At the r²SCAN level, La2Ni2Ge (Immm) shows an ε′(633 nm) of 4.4 and an imaginary dielectric function ε_2(633 nm) of 22.